Simulation summary

[PBE+U] LiPtVO4 (Imma): magnetization M = 0.0 Bohr magnetons per atom
[LDA] MnCoPt (I4mm): magnetization M = 0.0 Bohr magnetons per atom